Calculated properties

r2SCAN+rVV10 gives the etch step F2(g) → F (on a further Si and a further Si) + F (on the site's own Si), with the surface's Si-Si parted (the first reaction of F2 near the Si-Si back bond of (*Ge)(*Si)SiF2; once the site has reacted with 1 F2; Ge in place of one of the site's Si neighbours) on silicon (100) surface in the 2×1 reconstruction with one fluorine atom at each end of every dimer (supercell cross-section 1.18 nm²) a ZPE correction to E_ads (before reaction) of 0.02 eV and a zero-point energy correction to the reaction energy relative to the separated reactants of 0.05 eV.
r2SCAN+rVV10 gives the reaction O-H* + Hf(NEt2)4 → O-Hf(NEt2)3* + HNEt2 (first ligand exchange) on hydroxylated α-cristobalite SiO2(101) with 4.9 single silanols per nm² (periodic surface cell, 1.63 nm²) a ΔZPE_ads before reaction of 0.01 eV.